Simulation summary

1. rhombohedral LaAlO3 (R-3c), Hf on Al's site next to N on O's site, in its lowest form at each charge: HSE (remark: rough, as the host's stress is far from linear; not checked against measurements) pressure coefficient of the transition level's height above the valence band (+2/0) -3 meV/GPa, pressure coefficient of the transition level's depth below the conduction band (+2/0) -6 meV/GPa